Computed values

RPA@PBEsol run on hexagonal Fe-Co compound Fe₅Co (P6̄2m) (remark: doubtful: it includes the strain energy of another functional's geometry) finished: ΔE_mix vs. P63/mmc Co and P63/mmc Fe = 60.12 meV per atom